Calculated properties

4H-SiC/SiO2 heterostructure formed on the polar faces, Si dangling bond (backed by three C) with N in place of the Si (charge 0; 1.1 Å into the 4H-SiC from the interface at the Si face (0001) of 4H-SiC; nearest its centre are N at 0.0 Å, C at 1.6 Å and C at 1.6 Å) in a stack by PBEsol on HSE06 geometries (remark: atoms' shifts narrowly missed their lab check; one small model of the interface) => defect-induced ΔE_B(Si 2p) (initial state, averaged over 2 atoms 3.0 Å from the defect center, lower of 2 distinct values there) 0.12 eV, defect-induced Si 2p BE shift without final-state effects (one atom 3.0 Å from the defect center, higher signed value of the 2 site types there) 0.18 eV, defect-induced initial-state ΔE_B(Si 2p) for one atom at a distance of 3.1 Å from the defect center 0.17 eV, defect-induced initial-state ΔE_B(Si 2p) for one atom at a distance of 3.2 Å from the defect center 0.25 eV, defect-induced ΔE_B(O 1s) (initial state, averaged over 2 atoms 3.3 Å from the defect center) -0.05 eV, defect-induced ΔE_B(C 1s) (initial state, averaged over 2 atoms 3.3 Å from the defect center) -0.05 eV
gallium at the coincidence-lattice interface of molybdenum (110) with the oxygen-terminated (0001) face of α-quartz SiO2, one solute atom per 1.19 nm², matched at 17:6 surface cells, rotated by 4.7°, SiO2 strained by -0.9% and -4.3% by r²SCAN (remark: not checked against measurements; an idealized interface, with no sites tried inside the SiO2; the partner has distorted; the conductor would break within itself first; the fracture surfaces are metastable; the bare oxygen-rich face may have a lower form) => ΔE_seg^s, bulk Mo substitutional site → Mo fracture surface (negative if segregation is favored) -2.79 eV
alpha-aluminum(III) oxide (#167), Cl_O–Ca_Al pair, charge +2, spin 1, about C1 symmetry, nucleus: Cl with 3 Al at 2.14 to 2.25 Å and 1 Ca at 2.50 Å, part of the defect, 6.03 Å from the atom with the most spin by PBEsol on HSE06 geometries => quadrupolar coupling constant C_Q of chlorine-35 -12.7 MHz, ∫(ρ↑ − ρ↓) dV over the atom's Voronoi cell 0.021 electrons
O vacancy with added H near the interface of monoclinic HfO2(001) on amorphous SiO2, 1.5 Å into the monoclinic HfO2 from interface 1 by r²SCAN (remark: one site in one model; the defect moves or rebonds away from this site; its rebonding leaves an atom further out short of a bond; includes a wider rearrangement of the stack; not checked against measurements) => binding energy (positive if bound) relative to interstitial H 4.7 Å into the monoclinic HfO2 (Fermi level at the CBM of monoclinic HfO2) 0.63 eV
the reaction MoOCl4* → MoOCl3* + Cl* on Si-terminated Mo3Si(110) precovered with 3.0 N(CH3)2 per nm², 1.35 nm² cell by harmonic transition-state theory on optB88-vdW//rev-vdW-DF2 (remark: the same calculation in rev-vdW-DF2 missed its lab check on clean surfaces' barriers; the layer rearranges into a higher form than its reference, and a lower one may exist; may be too fast, as any rise to the separated fragments isn't counted) => log10(k_1/s⁻¹), forward step, T = 200 °C 10.2, log10(k_1/s⁻¹), forward step, T = 300 °C 10.6, log10(k_1/s⁻¹), forward step, T = 400 °C 10.9, log₁₀ of the reaction probability per gas-surface collision at 300 °C, without blocking by the layer 0.0
a-InGaZnO (In:Ga:Zn = 3:1:1), O atom (bonded to 2 In and 1 Ga at 1.80 to 2.09 Å), defect-free, quenched sample 5 by r²SCAN (remark: such values missed their lab check; a learned potential made the glass) => ¹⁷O quadrupole coupling constant (C_Q) 4.46 MHz, EFG asymmetry parameter η 0.59
thermal ALD of Rh on Rh(111) from [RhCl(CO)2]2, then chd, doses: 10 Pa for 2 s then 100 Pa for 10 s, with 5 s purges, chd: 1,3-cyclohexadiene by a mean-field microkinetic model on r2SCAN+rVV10//rev-vdW-DF2 (worse than guessing on published processes) (remark: this model missed its lab check; the model has no sink for the precursor's carbon, so any that stays limits growth; the slab's lower magnetic state isn't used; no growth of Rh; that may be false, as this functional puts deposition too far uphill; not yet steady) => net Rh loading per cycle at T = 200 °C 0.097 atoms/nm²
Si3H8(ads) → SiH3SiH2SiH2(ads) + H(ads) on RhSi(011) (MnP structure, b < a < c), Si termination, Si precoverage 12.6 nm⁻², 1.58 nm² cell by RPBE//rev-vdW-DF2 (remark: not checked against measurements; the search may have missed a lower arrangement of the layer) => ΔE of reaction with adsorbates at infinite separation -0.80 eV
SiH3(NMe2) adsorbed on bare tetragonal SrTiO3(001), TiO2-ended, coverage 0.83 per nm², intact by RPBE-D3//r2SCAN+rVV10 (remark: not checked against measurements; the real surface's reconstruction is left out) => binding energy to the surface (negative if bound) -1.93 eV
non-crystalline In-Zn oxide of metal composition In:Zn = 1:2, O atom (bonded to 2 In and 1 Zn; 2.68 Å from the defect) at interstitial H (charge -1; as a hydroxyl; nearest metals Zn at 2.4 Å, Zn at 2.4 Å, Zn at 2.4 Å, Zn at 2.4 Å and In at 2.5 Å) by LAK on r2SCAN geometries (remark: such values missed their lab check; a learned potential made the glass; it may ionize in a larger cell; metals trap two of the electrons, and in HSE06 such forms are almost never as stable as charge +1) => ¹⁷O quadrupole coupling constant (C_Q) 4.12 MHz
an N vacancy with added H near the interface of Al2O3 on GaN(0001), 4.1 Å into the GaN from interface 1, the Ga face, (0001), of GaN against Al2O3 by HSE (remark: one site in one model; the passivant doesn't stay bonded at the defect; its depth differs with its charge) => net spin moment, q = +3 1 μB, length of the shortest bond formed by the H atom, with N, charge state +3 1.008 Å, intrinsic atomic orbital charge, H atom, q = +3 0.25 e, largest atomic Hirshfeld spin population, on Ga, charge state +3 0.21 μB
aqueous H2O2/F⁻ oxidation of the Si-Ge bond in a SiH2(OH)-GeH3 cluster representing SiGe, 3 further explicit waters, etchant at 1 mol/L, its parts already together, multistep oxidation by LC-ωPBE-D3(BJ)/SMD//B3LYP-D4 (remark: this method missed its lab check) => ΔG(separated reactants → product complex) at 25 °C -439.1 kJ/mol
baddeleyite-type hafnium(IV) oxide, Vac_O–Vac_Hf pair, on the O site with 3 Hf neighbours at a mean 2.08 Å, net spin 0 μB at charge -2 and 1 μB at charge -3, in a metastable form at charge -2 by r²SCAN (remark: such values missed their lab check) => E_rel (q = -2, from the q = -3 geometry) 1.15 eV, S (q = -2, from the q = -3 geometry) 38, effective phonon energy ħΩ in charge state -2, along the -2/-3 configuration coordinate 25 meV, E_rel (q = -3, from the q = -2 geometry) 1.03 eV, S (q = -3, from the q = -2 geometry) 35, effective phonon energy ħΩ in charge state -3, along the -2/-3 configuration coordinate 24 meV
clean Co(0001) surface, surface Co atom (bonded to 9 Co, and to C of the adsorbate; level with the adsorbate-free surface's top heavy atom; one of 8 alike) beside the adsorbed product of the step AlMe* → Al* + Me* (earlier: AlMe3 monomer dissociates at its bond to Me, then the fragment gives Me to the face), coverage 1.19 per nm² by PBEsol ΔSCF on r2SCAN+rVV10 geometries (remark: its lab check passed, but had no case like this; the product may have lower forms; about the mean of a spin-split line) => Co 2p3/2 binding energy shift relative to the substrate peak -0.15 eV
cubic gallium monophosphide, H_i–Zn_Ga pair, charge -1, spin 1/2, about Cs symmetry, nucleus: Ga with 4 P at 2.37 to 2.58 Å, with the most spin by HSE (remark: this charge is never the stable one) => ∫(ρ↑ − ρ↓) dV over the atom's Voronoi cell 0.267 electrons, net s-electron spin within the atom's projector augmented-wave sphere 0.109 electrons, net p-electron spin within the atom's projector augmented-wave sphere 0.146 electrons
cubic BN (F-43m) with C at 6.25% of the B positions and a dopant density of 5.3 × 10²¹ /cm³, periodic array of neutral dopants, at the undoped r2SCAN lattice, site symmetry 3m, no spin-orbit coupling by r²SCAN (remark: not checked against measurements; the valence band edge is ill-defined) => calculated band center of the majority-spin C p states within the gap relative to E_VBM 3.44 eV, calculated onset of the majority-spin C p-derived gap state above the VBM 2.98 eV, calculated highest energy of the majority-spin C p-like gap state above the top of the valence band 3.64 eV, occupation of the in-gap majority-spin C p state 100 %, majority-spin C p gap-level weight on C 45 %
thermal ALD of HfN on Hf/N-terminated HfN(100) from Hf(N(CH3)2)3Cp, then NH3, doses: 10 Pa for 2 s then 100 Pa for 10 s, with 5 s purges by a mean-field microkinetic model on rev-vdW-DF2 (worse than guessing on published processes) (remark: this model missed its lab check; the model lacks some of a nitride's states, so a lack of growth may be false; growth from the precursor alone may be false; the model has no sink for the precursor's carbon, so any that stays limits growth; saturation is unsure, as dense layers rebuild the surface; no growth of HfN, with solid C favoured; that may be false, as this functional puts deposition too far uphill) => net Hf loading per cycle at T = 200 °C 0.00 atoms/nm², net N loading per cycle at T = 200 °C 0.00 atoms/nm², net Hf loading per cycle at T = 300 °C 0.0086 atoms/nm², net N loading per cycle at T = 300 °C 0.011 atoms/nm²
wurtzite aluminium nitride, S_N–Ge_Al pair, in its lowest form at each charge by DD-r2SCAN (remark: the pair may not be bound; not checked against measurements) => (+2/0) thermodynamic transition level above the valence band edge 4.46 eV, pressure coefficient of ε(+2/0) − E_V 13 meV/GPa, pressure coefficient of E_C − ε(+2/0) 30 meV/GPa
amorphous Si2N2O with NH2, OH and NH surface densities of 1.7, 3.4 and 3.4 nm⁻², respectively, etch step (*N)(*O)2Si(NH2) + HF(g) → (*O)2SiF(NH2) + *NH (HF breaking the Si-N back bond, with a neighbouring group of the surface as the proton's relay), at the Si that starts bonded to O at 1.63, O at 1.64, N at 1.71 and N at 1.72 Å, whose 1.72 Å bond breaks, 1.18 nm² cell by RPBE//r2SCAN+rVV10 (remark: not checked against measurements; one patch of a glass that a learned potential made; one site of one small amorphous model; the surface is metastable, as it has a lower form) => initial-state adsorption energy E_ad (negative for binding) -0.61 eV, reaction energy E_rxn of product formation at the best site located, referenced to infinitely separated reactants -0.09 eV
Si3H8(ads) → SiH3SiH2(ads) + SiH3(ads) on CoSi2(111) (Si termination, Cl precoverage 9.0 nm⁻²), 1.12 nm² cell by optB88-vdW//rev-vdW-DF2 (remark: the same calculation in rev-vdW-DF2 missed its lab check on clean surfaces' barriers; the layer rearranges into a higher form than its reference, and a lower one may exist; an adsorbed state may be short-lived; the surface itself rearranges; may include a further rebuilding of the surface; only an estimate, as no saddle converged) => reverse activation barrier from the separately adsorbed products 0.87 eV
SiC (carborundum) (#186), Ge on Si's site at the C core of the basal 90° Shockley partial, 4H polytype, Burgers vector 1/3⟨1-100⟩, line along ⟨11-20⟩, glide plane (0001), core structure: glide set, with the single-period reconstruction, one defect per 12.3 Å of line by HSE06 on r2SCAN geometries (remark: the same calculation in r2SCAN missed its lab check in Si) => binding energy to the dislocation (positive = attractive) at a Fermi level 0.51 eV above the VBM 0.26 eV, binding energy to the dislocation (positive = attractive) at a Fermi level 2.61 eV above the VBM 0.26 eV
planar-constrained hexagonal h-AlN with 16.7% of the cations replaced by Zn and 16.7% by Hf, clamped to the wurtzite phase's (0001) plane at -3% biaxial strain, one quasi-random Al32Zn8Hf8N48 cell by GGA-PBEsol (remark: not checked against measurements) => lattice constant a 3.122 Å, lattice constant c 4.972 Å
parallel bilayer of H-WTe2 on SnS2 in AbC AbA stacking, sites lettered from the bottom, anions in capitals, strained to a common lattice by optB86b-vdW (remark: not checked against measurements; rough, as the gap is nearly or fully closed; sensitive to the choice of valence shells) => interlayer separation measured between the facing planes of atoms 3.174 Å
cubic diindium trioxide, point defect N_O, net spin 0 μB at charge +1 and 1 μB at charge 0 by HISS (remark: one charge is never the lowest (negative U); this method missed its lab check) => (+1/0) thermodynamic transition level above the valence band edge 1.83 eV, (+1/0) thermodynamic transition level below the conduction band edge 1.72 eV